Computed values

kesterite-type Cu2S4SnZn, ruthenium at the zinc position, 1 of 5 replaced by GGA-PBEsol (remark: doubtful) → M_tot per cell 0.302 μB, largest on-site spin moment 0.131 μB
teepleite (BClH4Na2O4), selenium at the chlorine position, 1 of 4 replaced by GGA-PBEsol → M_tot per cell 1 μB, largest on-site spin moment 0.429 μB
Ca5Ge3O11 (P-1, no. 2), bismuth at the germanium position (site 3 of 3), 1 of 6 replaced by r2SCAN+D3(BJ) → M_tot per cell 1 μB, largest on-site spin moment 0.331 μB
KRhTe2 (R3m, no. 160), tin at the rhodium position, 1 of 7 replaced by MS0 → M_tot per cell 0.998 μB, largest on-site spin moment 0.127 μB
O4TaTi (P2_1/c, no. 14), neutral titanium vacancy defect, 36-atom supercell by HSE06 hybrid DFT → M_tot per cell 2 μB
Hf2NbCr2N5 (R3m), O substituting for N (next to 3 Hf and 3 Nb), 1 in 20 by HSE06 hybrid DFT → M_tot per cell 21.28 μB, largest on-site spin moment 2.661 μB
Al3As2InP2 (P3m1, no. 156), selenium at the phosphorus position (next to 1 Al and 3 In), 1 of 18 replaced by HSE06 hybrid DFT (remark: doubtful) → M_tot per cell 1 μB
As4CaMn6 (P-6m2, no. 187), neutral manganese vacancy defect (11-fold site), 33-atom supercell by DFT-LDA (remark: not the ground state; doubtful: the result may owe much to the strain of another method's geometry) → M_tot per cell 50.57 μB, largest on-site spin moment 3.550 μB
sodalite-type Al6Ca4O13, titanium at the aluminum position, 1 of 12 replaced by LAK → M_tot per cell 0.926 μB, largest on-site spin moment 0.806 μB
MgP4 (P21/c), Sn substituting for P (4-fold site), 1 in 32 by optB86b-vdW → M_tot per cell 0.953 μB, largest on-site spin moment 0.316 μB
CaTiF6 (C2/m), Lu substituting for Ca, 1 in 4 by DD-r2SCANH → M_tot per cell 1 μB, largest on-site spin moment 0.473 μB
AgCl6KRu (P312, no. 149), neutral silver self-interstitial, 27-atom supercell by DFT-LDA → M_tot per cell 5 μB, largest on-site spin moment 0.994 μB